Relaxed structures from a DFT study of these cases:
- B on Si's site with added H near the interface of SiO2 on Si(001)
- B on Si's site near the interface of SiO2 on Si(001)

They can include metastable forms and reference structures, such as a clean host or a free molecule. Learned potentials proposed many of the starting structures, and made any amorphous part.

A periodic cell (BH7O86Si165, charge +2), relaxed in r2SCAN:
259
Lattice="12.1738 0 0 0 12.1738 0 -0.3008 0.1299 29.8115" pbc="T T T"
O 0.976 8.327 0.003
O 5.98 6.065 0.104
Si 9.366 11.248 0.101
O 3.815 1.389 0.226
Si 2.471 8.953 0.391
Si 2.262 0.928 0.525
O 10.412 10.075 0.474
Si 4.491 5.549 0.628
Si 11.736 7.674 0.622
Si 7.117 10.568 0.615
Si 5.297 1.92 0.696
Si 11.904 3.909 0.724
Si 7.469 6.617 0.663
Si 9.555 3.277 0.889
O 9.888 0.29 1.022
Si 2.321 10.983 1.689
Si 3.522 7.339 1.825
Si 6.114 0.071 1.927
Si 1.106 2.433 1.948
Si 7.203 8.591 1.926
Si 10.904 9.428 1.919
Si 8.411 4.96 2.033
Si 12.103 5.866 1.989
Si 4.82 3.736 2.076
Si 9.658 1.387 2.217
Si 4.172 11.554 3.146
Si 5.328 8.004 3.236
Si 0.511 10.411 3.16
Si 2.916 3.13 3.311
Si 1.767 6.637 3.255
Si 9.037 9.085 3.327
Si 7.8 0.679 3.436
Si 6.643 4.276 3.412
Si 10.244 5.547 3.385
Si 11.575 1.778 3.45
Si 1.12 8.546 4.548
Si 3.539 1.21 4.57
Si 5.983 6.172 4.648
Si 4.746 9.795 4.634
Si 10.865 3.672 4.701
Si 2.352 4.907 4.724
Si 8.437 10.952 4.677
Si 12.114 12.103 4.726
Si 7.195 2.469 4.794
Si 9.642 7.336 4.762
Si 1.769 0.597 6.021
Si 5.322 1.824 6.03
Si 4.191 5.516 6.039
Si 11.512 7.963 6.018
Si 2.922 9.15 5.976
Si 6.587 10.357 6.015
Si 9.053 3.062 6.083
Si 0.51 4.297 6.051
Si 7.792 6.724 6.062
Si 10.251 11.55 6.054
Si 9.651 1.221 7.41
Si 1.124 2.441 7.374
Si 4.755 3.663 7.39
Si 8.411 4.891 7.42
Si 12.083 6.128 7.395
Si 3.548 7.339 7.381
Si 7.189 8.547 7.419
Si 10.868 9.746 7.423
Si 2.343 10.956 7.39
Si 5.967 12.179 7.391
Si 7.804 0.625 8.744
Si 2.938 3.063 8.749
Si 11.479 1.846 8.751
Si 6.581 4.261 8.765
Si 10.252 5.51 8.752
Si 1.734 6.71 8.753
Si 5.365 7.925 8.77
Si 9.03 9.129 8.772
Si 0.516 10.379 8.767
Si 4.152 11.557 8.762
Si 3.536 1.232 10.105
Si 7.194 2.444 10.124
Si 10.88 3.684 10.111
Si 2.34 4.883 10.121
Si 5.951 6.075 10.137
Si 9.615 7.291 10.141
Si 1.104 8.531 10.102
Si 4.749 9.741 10.13
Si 8.411 10.979 10.102
Si -0.093 12.214 10.123
Si 1.723 0.645 11.496
Si 5.358 1.837 11.472
Si 9.044 3.089 11.461
Si 0.544 4.26 11.495
Si 4.136 5.483 11.535
Si 7.779 6.679 11.504
Si 11.458 7.902 11.467
Si 2.915 9.104 11.472
Si 6.581 10.377 11.455
Si 10.239 11.598 11.452
Si 9.645 1.275 12.805
Si -0.053 6.089 12.833
Si 7.142 8.537 12.794
Si 10.808 9.744 12.771
Si 2.304 10.943 12.78
Si 5.964 12.195 12.825
Si 1.156 2.462 12.914
Si 4.74 3.629 12.876
Si 8.393 4.843 12.895
Si 3.484 7.308 12.896
Si 7.808 0.713 14.146
Si 8.954 9.175 14.115
Si 0.468 10.31 14.099
Si 4.12 11.524 14.134
Si 11.459 1.868 14.22
Si 10.31 5.494 14.185
Si 5.332 7.969 14.195
Si 2.998 3.003 14.349
Si 6.54 4.227 14.276
Si 1.699 6.648 14.335
Si 9.682 7.381 15.431
Si 8.347 11.039 15.436
Si -0.135 12.128 15.442
Si 5.958 6.154 15.506
Si 3.572 1.072 15.62
Si 10.858 3.694 15.574
Si 1.037 8.55 15.577
Si 4.727 9.773 15.585
Si 7.073 2.348 15.707
Si 2.424 4.836 15.729
Si 8.824 3.564 16.736
Si 7.921 6.575 16.685
Si 10.251 11.384 16.742
Si 1.748 0.143 16.813
Si 6.427 10.896 16.783
Si 11.232 8.428 16.877
Si 2.779 9.395 16.884
Si 5.514 1.001 17
Si 4.302 5.585 17.043
O 8.275 5.034 17.178
O 10.692 9.904 17.299
B 1.243 4.544 17.375
O 2.263 10.866 17.397
O 0.597 5.717 17.624
H 4.794 4.378 17.778
H 9.992 0.102 17.913
O 7.833 7.582 17.959
O 1.235 0.966 18.122
O 3.037 8.445 18.208
O 6.917 10.145 18.172
O 1.266 3.585 18.335
O 11.375 7.73 18.345
O 9.107 3.073 18.46
Si 4.129 7.325 18.678
H 8.748 2.247 18.83
O 10.463 5.319 18.802
Si 11.794 6.253 18.8
Si 7.029 8.671 18.842
O 5.522 8.105 18.977
Si 1.664 2.195 19.067
Si 4.663 1.311 19.215
O 3.265 2.162 19.295
Si 9.704 4.208 19.642
O 4.403 11.989 19.815
O 5.724 2.116 20.145
O 0.351 6.227 20.209
O 3.714 6.726 20.154
O 7.839 8.813 20.227
O 0.819 2.041 20.442
O 8.448 4.772 20.414
O 10.715 3.343 20.478
H 2.16 11.059 20.571
O 6.075 5.728 20.793
O 8.09 1.48 20.996
O 10.656 0.84 21.134
H 2.396 7.916 21.067
O 8.744 11.142 21.13
Si 3.497 11.392 21.057
Si 11.577 2.182 21.201
Si 4.712 6.367 21.406
Si 6.628 2.024 21.485
Si 7.289 4.97 21.53
Si 9.165 0.429 21.646
Si 8.126 9.702 21.551
Si 0.514 6.92 21.665
O 1.659 8.051 21.674
O 4.194 10.082 21.694
O 6.83 3.517 22.069
O 11.29 7.615 22.056
O 3.414 0.374 22.188
O 5.092 7.707 22.208
O 4.017 5.251 22.335
O 6.719 9.857 22.315
O 9.19 9.032 22.541
O 5.937 1.082 22.611
Si 5.243 9.269 22.604
O 11.784 2.676 22.716
O 0.811 5.677 22.651
O 7.787 5.867 22.773
O 3.98 2.696 23.148
O 9.042 0.576 23.248
Si 4.405 1.146 23.199
O 9.972 4.584 23.195
Si 10.392 8.231 23.237
Si 3.9 4.233 23.591
Si 11.006 3.529 23.86
Si 8.961 5.658 23.877
O 9.744 7.041 24.134
Si 1.103 5.301 24.187
O 11.308 9.145 24.213
O 4.996 9.439 24.2
O 2.467 4.462 24.285
O 11.311 0.247 24.442
Si 9.863 0.945 24.59
O 4.29 0.463 24.669
O -0.085 4.338 24.741
O 5.064 4.524 24.684
O 10.108 2.533 24.753
O 1.726 12.011 24.932
O 1.187 6.661 25.035
O 4.814 7.062 25.134
O 8.383 5.096 25.264
Si 5.451 8.512 25.457
O 7.079 8.49 25.595
Si 0.247 12.164 25.579
Si 3.115 0.114 25.738
Si 11.202 9.382 25.825
O 9.069 0.443 25.879
Si 4.955 5.631 25.864
O 9.608 9.434 26.088
O -0.215 10.757 26.274
O 0.334 1.322 26.54
Si 1.141 7.381 26.479
O 2.281 8.529 26.503
O 11.884 8.138 26.626
Si 8.092 9.263 26.607
O 2.931 1.405 26.711
Si 7.749 5.07 26.745
O 3.33 11.015 26.708
O 3.68 5.258 26.763
O 6.287 5.755 26.759
O 7.468 10.746 26.807
O 4.839 8.983 26.886
O 7.45 3.549 27.183
Si 3.341 9.493 27.247
Si 8.285 12.093 27.171
Si 1.574 1.932 27.433
O 1.755 3.553 27.603
O 1.393 6.216 27.599
O 7.269 1.028 27.744
Si 2.48 5.009 27.805
O 8.742 5.863 27.755
O 8.188 8.468 28.012
Si 7.282 2.506 28.394
O 9.332 11.736 28.353
Si 8.747 7.146 28.778
O 3.026 9.405 28.84
O 1.285 1.215 28.864
H -0.159 4.275 29.13
O 5.893 2.6 29.241
H 6.022 10.482 29.189
O 8.558 2.782 29.344
O 3.163 5.147 29.273
O 10.277 7.411 29.317

A periodic cell (BH7O86Si165, charge +1, net moment 1 μB), relaxed in r2SCAN:
259
Lattice="12.1738 0 0 0 12.1738 0 -0.3008 0.1299 29.8115" pbc="T T T"
O 0.969 8.321 -0.001
O 5.975 6.063 0.1
Si 9.353 11.242 0.113
O 3.808 1.381 0.214
Si 2.464 8.945 0.403
Si 2.257 0.918 0.536
O 10.405 10.074 0.476
Si 4.488 5.545 0.638
Si 11.73 7.671 0.63
Si 7.107 10.559 0.625
Si 5.289 1.913 0.695
Si 11.902 3.901 0.729
Si 7.463 6.61 0.666
Si 9.555 3.273 0.89
O 9.874 0.288 1.025
Si 2.314 10.976 1.68
Si 3.514 7.331 1.822
Si 6.105 0.07 1.924
Si 1.106 2.425 1.947
Si 7.197 8.581 1.928
Si 10.9 9.422 1.921
Si 8.407 4.955 2.033
Si 12.095 5.86 1.981
Si 4.817 3.727 2.069
Si 9.651 1.387 2.221
Si 4.163 11.553 3.146
Si 5.318 8 3.239
Si 0.503 10.413 3.161
Si 2.909 3.132 3.311
Si 1.757 6.633 3.256
Si 9.03 9.085 3.33
Si 7.792 0.68 3.436
Si 6.635 4.275 3.411
Si 10.238 5.547 3.385
Si 11.571 1.777 3.45
Si 1.108 8.542 4.538
Si 3.529 1.211 4.561
Si 5.977 6.169 4.642
Si 4.737 9.793 4.628
Si 10.86 3.671 4.695
Si 2.348 4.908 4.72
Si 8.426 10.952 4.671
Si 12.108 12.102 4.723
Si 7.186 2.471 4.792
Si 9.634 7.333 4.76
Si 1.761 0.602 6.018
Si 5.31 1.823 6.024
Si 0.503 4.298 6.047
Si 4.182 5.519 6.038
Si 11.504 7.963 6.016
Si 2.91 9.148 5.969
Si 6.576 10.358 6.013
Si 9.045 3.064 6.081
Si 7.781 6.725 6.06
Si 10.242 11.55 6.05
Si 9.643 1.221 7.403
Si 1.12 2.446 7.37
Si 4.749 3.665 7.383
Si 8.402 4.893 7.417
Si 12.075 6.127 7.391
Si 3.538 7.343 7.374
Si 7.179 8.547 7.411
Si 10.858 9.746 7.418
Si 2.334 10.956 7.38
Si 5.957 12.18 7.384
Si 7.791 0.63 8.737
Si 11.471 1.849 8.746
Si 2.93 3.068 8.745
Si 10.243 5.514 8.75
Si 1.726 6.715 8.748
Si 6.569 4.263 8.761
Si 5.353 7.931 8.764
Si 9.02 9.131 8.769
Si 0.508 10.384 8.759
Si 4.141 11.557 8.757
Si -0.102 0.043 10.118
Si 3.531 1.234 10.099
Si 7.19 2.448 10.119
Si 10.87 3.686 10.108
Si 2.338 4.888 10.117
Si 5.941 6.085 10.129
Si 9.606 7.294 10.14
Si 1.095 8.536 10.095
Si 4.743 9.744 10.13
Si 8.401 10.982 10.093
Si 10.225 11.611 11.444
Si 1.716 0.647 11.491
Si 5.35 1.839 11.466
Si 9.029 3.093 11.458
Si 0.537 4.265 11.485
Si 4.129 5.485 11.531
Si 7.764 6.684 11.497
Si 11.454 7.912 11.461
Si 2.906 9.108 11.469
Si 6.575 10.386 11.456
Si 9.638 1.281 12.805
Si -0.063 6.091 12.827
Si 7.134 8.545 12.793
Si 10.79 9.751 12.761
Si 2.301 10.945 12.78
Si 5.968 12.207 12.828
Si 1.147 2.467 12.905
Si 4.75 3.636 12.872
Si 8.379 4.856 12.887
Si 3.49 7.316 12.897
Si 10.289 5.51 14.149
Si 8.943 9.198 14.111
Si 0.447 10.327 14.085
Si 4.12 11.529 14.133
Si 7.802 0.737 14.159
Si 11.452 1.874 14.21
Si 5.328 7.983 14.197
Si 3.002 2.978 14.325
Si 6.539 4.221 14.279
Si 1.696 6.646 14.32
Si 9.66 7.39 15.414
Si 8.346 11.059 15.442
Si -0.146 12.136 15.444
Si 10.77 3.691 15.537
Si 5.965 6.164 15.493
Si 3.583 1.071 15.627
Si 1.038 8.567 15.57
Si 4.733 9.788 15.594
Si 7.106 2.382 15.735
Si 2.479 4.82 15.711
Si 7.914 6.581 16.679
Si 1.745 0.149 16.797
Si 11.195 8.451 16.838
Si 6.429 10.922 16.791
Si 10.242 11.408 16.76
Si 8.829 3.541 16.884
H 0.766 6.414 16.942
Si 2.784 9.409 16.883
Si 5.526 1.032 17.002
Si 4.332 5.591 17.049
O 8.266 5.058 17.173
B 1.315 4.477 17.338
O 10.687 9.916 17.306
O 2.247 10.872 17.403
O 0.63 5.744 17.65
H 4.816 4.385 17.789
H 9.999 0.108 17.937
O 7.829 7.614 17.939
O 1.229 0.999 18.094
O 3.018 8.431 18.2
O 6.91 10.171 18.186
O 11.392 7.726 18.307
O 9.175 3.047 18.414
O 1.243 3.619 18.352
Si 4.134 7.334 18.68
Si 7.027 8.69 18.835
O 10.482 5.307 18.851
Si 11.714 6.292 18.899
O 5.516 8.128 18.971
Si 1.659 2.192 19.073
Si 4.66 1.322 19.215
O 3.258 2.19 19.276
Si 9.665 4.081 19.563
O 4.358 11.999 19.803
O 5.692 2.104 20.185
O 0.412 6.284 20.21
O 3.724 6.73 20.156
O 7.835 8.811 20.223
O 0.814 2.039 20.436
O 8.455 4.723 20.386
O 10.733 3.365 20.493
H 2.15 11.04 20.603
O 6.093 5.734 20.776
O 8.072 1.472 21.074
H 2.445 7.921 21.128
O 8.754 11.133 21.117
Si 3.49 11.392 21.064
O 10.655 0.836 21.153
Si 11.561 2.186 21.196
Si 4.736 6.361 21.401
Si 6.619 2.026 21.51
Si 7.313 4.952 21.495
Si 8.133 9.702 21.545
Si 9.161 0.421 21.654
Si 0.548 6.938 21.701
O 1.705 8.054 21.731
O 4.211 10.084 21.684
O 6.802 3.53 22.075
O 11.318 7.635 22.054
O 3.41 0.365 22.203
O 5.101 7.706 22.203
O 4.034 5.246 22.327
O 6.731 9.852 22.321
O 9.199 9.02 22.527
O 5.925 1.091 22.646
Si 5.253 9.268 22.601
O 11.804 2.665 22.716
O 0.811 5.669 22.655
O 7.812 5.858 22.74
Si 4.394 1.145 23.217
O 3.953 2.692 23.158
O 9.986 4.571 23.201
Si 10.398 8.23 23.238
O 9.056 0.508 23.265
Si 3.908 4.233 23.589
Si 11.015 3.509 23.856
Si 8.965 5.646 23.861
O 9.756 7.028 24.12
Si 1.101 5.293 24.197
O 11.307 9.143 24.22
O 4.994 9.434 24.197
O 2.478 4.48 24.286
O 11.328 0.234 24.447
Si 9.873 0.919 24.592
O 4.283 0.461 24.686
O 10.11 2.511 24.739
O -0.076 4.318 24.743
O 5.069 4.518 24.684
O 1.169 6.66 25.034
O 1.73 11.993 24.953
O 4.811 7.055 25.126
O 8.374 5.101 25.251
Si 5.447 8.505 25.455
O 7.075 8.489 25.592
Si 0.251 12.154 25.595
Si 11.197 9.377 25.834
Si 3.117 12.279 25.759
O 9.091 0.431 25.893
Si 4.954 5.627 25.863
O 9.603 9.425 26.087
O -0.22 10.749 26.289
O 0.336 1.317 26.547
Si 1.136 7.377 26.484
O 2.277 8.525 26.5
O 11.879 8.131 26.631
Si 8.085 9.26 26.61
O 2.93 1.396 26.729
Si 7.749 5.073 26.739
O 3.337 11.005 26.725
O 3.679 5.254 26.761
O 6.287 5.758 26.755
O 7.465 10.747 26.8
O 4.834 8.969 26.884
O 7.448 3.554 27.181
Si 8.284 12.09 27.175
Si 3.339 9.48 27.257
Si 1.572 1.926 27.45
O 1.756 3.548 27.604
O 1.393 6.208 27.595
O 7.269 1.033 27.731
O 8.743 5.871 27.744
Si 2.483 5.003 27.81
O 8.178 8.466 28.013
Si 7.278 2.507 28.393
O 9.319 11.728 28.363
Si 8.742 7.145 28.782
O 3.023 9.385 28.845
O 1.273 1.208 28.874
H -0.168 4.269 29.132
O 5.887 2.594 29.235
H 6.02 10.474 29.193
O 8.555 2.782 29.341
O 3.165 5.143 29.273
O 10.271 7.414 29.315

A periodic cell (BH7O86Si165, charge +1, net moment 1 μB), relaxed in r2SCAN:
259
Lattice="12.1738 0 0 0 12.1738 0 -0.3008 0.1299 29.8115" pbc="T T T"
O 0.97 8.314 0.001
O 5.975 6.065 0.095
Si 9.357 11.236 0.117
O 3.809 1.377 0.214
Si 2.464 8.938 0.405
Si 2.26 0.909 0.541
O 10.408 10.068 0.483
Si 4.488 5.544 0.632
Si 11.733 7.665 0.636
Si 7.109 10.558 0.627
Si 5.29 1.907 0.694
Si 11.903 3.899 0.73
Si 7.462 6.613 0.664
Si 9.556 3.27 0.89
O 9.876 0.286 1.024
Si 2.317 10.97 1.684
Si 3.515 7.327 1.823
Si 6.107 0.068 1.927
Si 1.107 2.422 1.947
Si 7.197 8.581 1.931
Si 10.902 9.418 1.928
Si 8.407 4.955 2.029
Si 12.096 5.855 1.987
Si 4.818 3.725 2.063
Si 9.653 1.384 2.222
Si 5.318 8 3.24
Si 0.504 10.412 3.166
Si 4.164 11.552 3.15
Si 2.911 3.133 3.31
Si 1.757 6.633 3.26
Si 9.03 9.085 3.335
Si 7.793 0.681 3.438
Si 6.634 4.277 3.408
Si 10.236 5.547 3.386
Si 11.571 1.777 3.452
Si 1.11 8.542 4.542
Si 3.53 1.213 4.564
Si 5.977 6.169 4.642
Si 4.737 9.794 4.631
Si 10.858 3.672 4.697
Si 2.348 4.907 4.722
Si 8.427 10.954 4.675
Si 12.108 12.104 4.728
Si 7.186 2.474 4.792
Si 9.634 7.333 4.763
Si 1.761 0.606 6.022
Si 5.31 1.827 6.027
Si 0.501 4.302 6.05
Si 4.182 5.522 6.039
Si 11.504 7.966 6.019
Si 2.91 9.151 5.974
Si 6.576 10.361 6.017
Si 9.043 3.068 6.084
Si 7.78 6.727 6.063
Si 10.241 11.555 6.055
Si 9.641 1.227 7.41
Si 1.117 2.451 7.373
Si 4.748 3.671 7.386
Si 8.401 4.897 7.421
Si 12.074 6.132 7.394
Si 3.538 7.346 7.377
Si 7.179 8.55 7.414
Si 10.858 9.75 7.421
Si 2.335 10.96 7.384
Si 5.957 12.184 7.388
Si 7.788 0.637 8.744
Si 2.927 3.077 8.748
Si 11.468 1.858 8.753
Si 6.565 4.272 8.765
Si 10.241 5.521 8.755
Si 1.724 6.722 8.751
Si 5.353 7.935 8.768
Si 9.019 9.135 8.771
Si 0.507 10.391 8.763
Si 4.141 11.563 8.762
Si -0.103 0.051 10.122
Si 3.528 1.243 10.1
Si 7.184 2.459 10.126
Si 10.869 3.697 10.117
Si 2.335 4.897 10.122
Si 5.939 6.093 10.137
Si 9.604 7.301 10.148
Si 1.092 8.543 10.098
Si 4.742 9.748 10.134
Si 8.402 10.985 10.095
Si 10.225 11.611 11.447
Si 1.715 0.662 11.493
Si 5.34 1.853 11.473
Si 9.023 3.107 11.461
Si 0.535 4.283 11.496
Si 4.122 5.502 11.536
Si 7.761 6.692 11.508
Si 11.453 7.919 11.468
Si 2.903 9.115 11.472
Si 6.577 10.388 11.458
Si 9.632 1.288 12.795
Si -0.061 6.108 12.845
Si 7.133 8.553 12.809
Si 10.796 9.758 12.771
Si 2.296 10.958 12.775
Si 5.968 12.213 12.82
Si 1.145 2.482 12.911
Si 4.735 3.654 12.88
Si 8.381 4.867 12.902
Si 3.469 7.324 12.908
Si 7.8 0.738 14.149
Si 8.954 9.189 14.125
Si 0.46 10.327 14.094
Si 4.12 11.538 14.121
Si 11.442 1.883 14.199
Si 10.291 5.522 14.169
Si 5.309 7.997 14.2
Si 2.986 3.017 14.347
Si 6.528 4.233 14.28
Si 1.682 6.677 14.355
Si 8.352 11.063 15.432
Si 12.017 12.145 15.423
Si 10.766 3.687 15.541
Si 5.945 6.176 15.492
Si 9.677 7.396 15.45
Si 3.595 1.092 15.603
Si 1.032 8.593 15.604
Si 4.713 9.805 15.6
Si 7.107 2.384 15.722
Si 2.433 4.854 15.752
Si 1.742 0.202 16.744
Si 7.902 6.582 16.672
Si 6.435 10.917 16.772
Si 10.242 11.419 16.756
Si 8.818 3.542 16.878
Si 11.221 8.464 16.885
Si 2.762 9.47 16.914
Si 5.538 1.023 16.98
Si 4.304 5.629 17.056
O 8.227 5.049 17.153
O 10.679 9.935 17.315
B 1.205 4.631 17.35
O 2.23 10.951 17.43
O 0.43 5.675 17.617
H 4.787 4.441 17.83
H 9.999 0.136 17.922
O 7.802 7.602 17.941
O 1.215 1.187 17.973
O 3.026 8.511 18.242
O 6.909 10.171 18.172
O 9.161 3.06 18.413
O 11.385 7.788 18.38
O 1.375 3.779 18.607
Si 4.122 7.377 18.682
Si 11.663 6.287 18.82
Si 7.022 8.695 18.83
O 10.33 5.416 18.895
O 5.511 8.145 19.005
Si 1.722 2.13 19.138
Si 4.732 1.263 19.211
O 3.3 2.101 19.32
H 1.116 4.346 19.372
Si 9.649 4.1 19.559
O 4.445 11.947 19.817
O 3.718 6.728 20.149
O 5.729 2.084 20.18
O 0.377 6.129 20.156
O 7.844 8.82 20.209
O 10.831 3.386 20.378
O 0.839 1.995 20.464
O 8.444 4.614 20.468
H 2.2 11.028 20.553
O 6.09 5.711 20.771
H 2.413 7.851 21.032
O 10.64 0.849 21.131
O 8.088 1.509 21.111
O 8.724 11.151 21.115
Si 3.533 11.357 21.055
Si 11.548 2.189 21.173
Si 4.732 6.344 21.39
Si 6.617 2.02 21.532
Si 7.283 4.922 21.528
Si 8.141 9.699 21.534
Si 0.522 6.864 21.622
O 1.639 8.017 21.584
Si 9.154 0.425 21.661
O 4.223 10.048 21.696
O 11.296 7.547 22.013
O 6.734 3.519 22.124
O 3.421 0.336 22.187
O 5.103 7.672 22.215
O 4.022 5.217 22.302
O 6.748 9.811 22.335
O 9.24 9.03 22.485
O 5.928 1.056 22.645
O 0.85 5.634 22.61
Si 5.267 9.233 22.612
O 11.779 2.685 22.684
O 7.776 5.844 22.762
O 3.955 2.665 23.144
Si 4.397 1.117 23.212
O 9.968 4.572 23.189
Si 10.41 8.2 23.196
O 9.073 0.492 23.272
Si 3.914 4.208 23.572
Si 11.004 3.518 23.844
Si 8.95 5.644 23.863
O 9.738 7.03 24.098
Si 1.118 5.281 24.164
O 11.335 9.103 24.176
O 5.001 9.41 24.203
O 2.483 4.45 24.27
O 11.348 0.239 24.432
Si 9.892 0.915 24.594
O 4.289 0.44 24.682
O 10.117 2.51 24.73
O -0.076 4.327 24.714
O 5.075 4.504 24.662
O 1.743 11.977 24.942
O 1.197 6.652 24.993
O 4.809 7.035 25.131
O 8.391 5.094 25.262
Si 5.452 8.482 25.463
O 7.08 8.466 25.593
Si 0.264 12.135 25.583
Si 11.209 9.346 25.789
Si 3.124 12.259 25.758
O 9.122 0.429 25.902
Si 4.958 5.601 25.855
O 9.614 9.399 26.039
O -0.213 10.72 26.249
O 0.345 1.288 26.548
Si 1.15 7.355 26.452
O 2.287 8.505 26.491
O 11.888 8.103 26.592
Si 8.105 9.246 26.591
O 2.938 1.374 26.729
Si 7.755 5.058 26.745
O 3.686 5.21 26.747
O 6.289 5.735 26.747
O 3.343 10.984 26.719
O 7.491 10.736 26.777
O 4.841 8.949 26.892
O 7.458 3.537 27.179
Si 8.302 12.079 27.174
Si 3.343 9.46 27.258
Si 1.579 1.901 27.453
O 1.76 3.523 27.605
O 1.397 6.18 27.557
O 7.281 1.018 27.726
Si 2.487 4.98 27.799
O 8.741 5.86 27.754
O 8.207 8.465 27.999
Si 7.285 2.491 28.393
O 9.328 11.711 28.365
Si 8.748 7.142 28.783
O 3.02 9.371 28.842
O 1.277 1.186 28.876
H -0.166 4.272 29.133
O 5.89 2.577 29.229
H 6.027 10.474 29.191
O 8.558 2.772 29.342
O 3.165 5.146 29.261
O 10.276 7.406 29.319
